Computed values

When HI adsorbed on Ru(0001) precovered with 1.9 (MeCp) per nm² (1.59 nm² cell) is calculated with rev-vdW-DF2, the nearest surface Ru distance from adsorbate I is 2.71 Å and the iodine–hydrogen bond length in the adsorbate is 1.79 Å.